At the transition-state theory on ωB97M-V//r2SCAN+rVV10 level, the reaction Ru(chd)(CO)2* + H2 → Ru(chd)(CO)(H2)* + CO on amorphous HfO2 with 6.7 OH per nm² on which Ru(chd)(CO)3 has adsorbed as Ru(chd)(CO)2* with release of CO (at a gas pressure of 10 Pa, in a 1.19 nm² simulation cell) (remark: not checked against measurements; one patch of a glass that a learned potential made; with estimated vibrations) shows a log10(net TOF / s⁻¹) at 150 °C, without competing reactions of -12.5, a log10(net TOF / s⁻¹) at 250 °C, without competing reactions of -9.4, a log10(net TOF / s⁻¹) at 350 °C, without competing reactions of -7.2 and a log10(net TOF / s⁻¹) at 450 °C, without competing reactions of -5.6.
At the transition-state theory on optB88-vdW//r2SCAN+rVV10 level, the reaction RuCp2 → C10H9Ru* + H* (by C-H scission, with the H going to the surface's O; RuCp2 = bis(cyclopentadienyl)ruthenium) on W(110), with half a layer of O in threefold hollows (2×1) (1.13 nm² cell, gas at 10 Pa) (remark: r2SCAN+rVV10 missed its lab check on sticking probabilities; the product can fall back, so it assumes a further step that takes 1 s; with estimated vibrations) shows a log10(net TOF / s⁻¹) at 150 °C, without competing reactions of -8.8, a log10(net TOF / s⁻¹) at 250 °C, without competing reactions of -9.7, a log10(net TOF / s⁻¹) at 350 °C, without competing reactions of -10.2 and a log10(net TOF / s⁻¹) at 450 °C, without competing reactions of -10.6.
According to transition-state theory on ωB97M-V//r2SCAN+rVV10, the reaction [C4H12NSi]* + Mo(MeCp)(CO)2(NO) → [C4H12NSi]Mo(MeCp)(CO)(NO)* + CO (Mo(MeCp)(CO)2(NO) = dicarbonyl(methylcyclopentadienyl)(nitrosyl)molybdenum) at a full inhibitor layer of bis(dimethylamino)dimethylsilane (bound by SiMe2(NMe2)2 + H* → SiC4H12N* + C2H7N; 2.1 per nm²), less one molecule per cell, on amorphous SiO2 with 4.1 OH per nm² (1.45 nm² cell, gas at 10 Pa) (remark: not checked against measurements; an unconfirmed saddle; one patch of a glass that a learned potential made; the reference layer relaxed to a lower form; the slab has a lower form; with estimated vibrations) has a log10(net TOF / s⁻¹) at 150 °C, without competing reactions of -18.1, a log10(net TOF / s⁻¹) at 250 °C, without competing reactions of -15.0 and a log10(net TOF / s⁻¹) at 350 °C, without competing reactions of -12.9.
According to transition-state theory on r2SCAN+rVV10, the reaction Ru(tmm)(CO)3 → Ru(tmm)(CO)2* + CO (Ru(tmm)(CO)3 = tricarbonyl(trimethylenemethane)ruthenium) on TiN(111) fully covered by NH groups sitting where the next N atoms would be (at a gas pressure of 10 Pa, in a 0.93 nm² simulation cell) (remark: this method missed its lab check on sticking probabilities; a product has no bond to the surface, and might desorb) has a log10(net TOF / s⁻¹) at 150 °C, without competing reactions of -13.6, a log10(net TOF / s⁻¹) at 250 °C, without competing reactions of -10.8, a log10(net TOF / s⁻¹) at 350 °C, without competing reactions of -8.9 and a log10(net TOF / s⁻¹) at 450 °C, without competing reactions of -7.5.